DFT results

W3Ti2 (space group #166) by LDA -> DOS within ~0.2 eV of EF 1.105 states/eV per atom
Cu3Rh2 (space group #139), at 4 gigapascals by TASK -> DOS within ~0.2 eV of EF 0.828 states/eV per atom, near-EF spin polarization -49.94 %, largest local magnetic moment (spin contribution) 0.752 μB